DFT (PBEsol) gives trigonal ordered Hg$_{0.5}$Zn$_{0.5}$Te [P3m1] (remark: without LO-TO splitting) a highest-frequency Γ mode without LO–TO splitting of 174 cm⁻¹.
rev-vdW-DF2 gives TaN [P-62m] (+2% biaxial strain in the (0001) plane) (remark: doubtful: the k-mesh, or the interpolation on it, may be too coarse) an average DOS within approximately ±0.2 eV of the Fermi level of 0.098 states/eV per atom.